Computed values

Formula; Space group; System; Theory; Remark; Result
potassium tetrafluoroindate (KInF4); I-4m2; using the KGaF4 cell parameters; HSE03; -; theoretical band gap 5.9 eV
KGdCr2O6; P4/mmm; (001) biaxial strain, ε = -4.5%; PBE; -; "density of states within about 0.2 eV of the Fermi energy 0.632 states/eV per atom; spin polarization P close to the Fermi level 98.47 %; maximum site-projected spin moment 6.791 μ_B; energy difference ΔE with respect to the unstrained lattice 40.32 meV atom⁻¹; average in-plane stress (tensile positive) -12.73 GPa"
Ga4AlN5; I-4m2; (100) biaxial strain, ε = -1.5%; GFN1-xTB (tight binding); -; volume per atom 13 A^3/atom
CoTaS4; P-6m2; at a pressure of 0.5 GPa; PBEsol; -; theoretical band gap 0.0 eV
HfZrC2; P4/mmm; ε_[100] = -3%, uniaxial; LDA; -; "density of states within about 0.2 eV of the Fermi energy 0.141 states/eV per atom; energy difference ΔE with respect to the unstrained lattice 15.96 meV atom⁻¹; tension-positive uniaxial stress -13.90 GPa"
Mn3Fe3O8; R-3m; -; MACE-MPA-0 (machine-learned potential); "not the ground state; without LO-TO splitting"; maximum zone-center phonon frequency (no LO-TO splitting) 555 cm^-1
HfWO5; Pm; +2.4% shear deformation between [010] and [001]; PET-MAD-S 1.6 (machine-learned potential); -; "energy difference ΔE with respect to the unstrained lattice 0.274 meV atom⁻¹; τ_shear 1.032 GPa"
Ca2PbMnO6; I4/m; -; PBE; -; theoretical band gap 0.5 eV
TlGaSeTe; Fmmm; ε_[100] = +1.6%, uniaxial; PBEsol; -; "unit-cell parameter a 6.704 Å; unit-cell parameter b 11.34 Å; length of lattice vector c 11.66 Å; ρ 7.201 g/cm^3; mean nearest-neighbour (NN) spacing 2.732 Å; min. Se–1NN distance 2.461 Å"
LiBaTiNbO6; F-43m; -; WC; doubtful: it includes the strain energy of another functional's geometry; formation energy -2.8 eV atom⁻¹
SnSiO4; Cmmm; -; AM05; -; hole effective mass (harmonic mean over directions) 1.411 m_0
HfTaSi2; Pmmm; -; PBEsol; -; formation energy -0.4 eV atom⁻¹